Simulation summary

| formula | symmetry | system | method | computed band gap [eV] |
|---|---|---|---|---|
| Zn3PbCd6S2Te8 | P1 | - | HSE06 | 1.38 |
| RuCo3 | P4/mmm | on the lattice of MnCo3 | LDA | 0.00 |